{"compound": "In(C2H5)2(CH3)···Zn(C2H5)(CH3) product complex formed by gas-phase ligand exchange between In(C2H5)(CH3)2 and Zn(C2H5)2", "system": "spin multiplicity 1", "method": "ωB97X-D3(BJ)", "zinc–carbon distance for the bond that the reaction forms [angstrom]": 1.99, "Zn–C Mayer BO (bond made in the reaction)": 0.99}